DFT results

Q: What does r2SCAN give for Ir solute in Ru (ruthenium) in P6_3/mmc, hexagonal (remark: this method missed its lab check on differences between solutes)?
A: The equilibrium activation energy for diffusion by the vacancy mechanism, relative to its most stable site is 5.27 eV.

Task: estimate the RPBE on r²SCAN geometries result for Ca solute in Nb (niobium) in Im-3m, cubic (remark: the same calculation in r2SCAN missed its lab check on differences between solutes).
Answer: equilibrium activation energy for diffusion by the vacancy mechanism, relative to its most stable site 2.55 eV

Task: estimate the RPBE on r²SCAN geometries result for Rh solute in W (tungsten) in Im-3m, cubic (remark: the same calculation in r2SCAN missed its lab check on differences between solutes).
Answer: equilibrium activation energy for diffusion by the vacancy mechanism, relative to its most stable site 4.29 eV

Q: What does optB86b-vdW on r²SCAN geometries give for Ag solute in Au (gold) in Fm-3m, cubic (remark: the same calculation in r2SCAN missed its lab check on differences between solutes)?
A: The equilibrium activation energy for diffusion by the vacancy mechanism, relative to its most stable site is 1.21 eV.

Task: estimate the PBEsol on r²SCAN geometries result for dissolved Si in Ag in Fm-3m (remark: the same calculation in r2SCAN missed its lab check on differences between solutes).
Answer: equilibrium activation energy for diffusion by the vacancy mechanism, relative to its most stable site 1.46 eV

Q: What does r2SCAN give for dissolved Hf in Os in P63/mmc (remark: this method missed its lab check on differences between solutes)?
A: The equilibrium activation energy for diffusion by the vacancy mechanism, relative to its most stable site is 6.04 eV.

Task: estimate the RPBE on r²SCAN geometries result for dissolved V in Hf in P63/mmc (remark: the same calculation in r2SCAN missed its lab check on differences between solutes).
Answer: equilibrium activation energy for diffusion by the vacancy mechanism, relative to its most stable site 2.91 eV

Task: estimate the RPBE on r²SCAN geometries result for Y solute in Ir (iridium) in Fm-3m, cubic (remark: the same calculation in r2SCAN missed its lab check on differences between solutes).
Answer: equilibrium activation energy for diffusion by the vacancy mechanism, relative to its most stable site 3.37 eV